Hg6TeS3Se2, two-dimensional structure, +0.8% in-plane biaxial strain / SCAN (remark: doubtful) / ionization potential 5.44 eV